PET-OMat-S (machine-learned potential) gives Sc3CoAg2 (Cmmm) ((001)-plane biaxial strain: +1.2%) an energy relative to the unstrained cell of 1.418 meV/atom and a mean in-plane stress, positive in tension of 0.987 GPa.
PET-OMat-S (machine-learned potential) gives CdTiO3 (cadmium metatitanate) (Pna2_1) ((010)-plane biaxial strain: -0.75%) an energy relative to the unstrained cell of 0.966 meV/atom and a mean in-plane stress, positive in tension of -1.786 GPa.
DFT (r2SCAN) gives NbPdSi (Pnma) ((001)-plane biaxial strain: +2%, cell clamped out of plane) a mean distance to the nearest neighbour of 2.526 Å, a shortest distance from Pd to its first shell of neighbours of 2.436 Å and a longest distance from Pd to its first shell of neighbours of 2.549 Å.
HSEsol gives Pb3Ti2SnO9 (Cm) ([001] axis strained uniaxially by -3%) a calculated band gap of 3.47 eV.
DFT-PBEsol predicts that MoAlO2 (R-3m) has a density of states within about 0.2 eV of the Fermi level of 0.255 states/eV per atom and a mean Fermi velocity of 6.684 10⁵ m/s.
vdW-DF-cx gives GaAl4N2As3 (I-4m2) a calculated band gap of 0.00 eV.
DFT (r2SCAN) gives alpha-Ta2C (P-3m1) a bulk modulus of 272 GPa.
DFT (r2SCAN) gives ScCu2GeP (I4mm) (at the lattice parameters of YCu2GeP) a density of states within about 0.2 eV of the Fermi level of 0.486 states/eV per atom.
hybrid DFT (HSE06) predicts that rhombohedral barium bismuth oxide (R-3) has a calculated smallest direct gap of 2.051 eV.
MACE-MPA-0 (machine-learned potential) predicts that SrPtSn (P2_13) has a longitudinal speed of sound in a polycrystal of 2.894 km/s, a transverse speed of sound in a polycrystal of 1.238 km/s and an elastic Debye temperature of 135.8 K.
HSE06+BSE predicts that Na2SnF6 (P-31m) has a binding energy of the lowest direct exciton of 2.904 eV, an energy of the lowest bright exciton of 5.089 eV and a refractive index at 589 nm with excitons of 1.473.
MGGAC gives YUO4 (P4/mmm) (+2.4% biaxial strain in the (001) plane) a net magnetic moment of 0.17 μB per atom.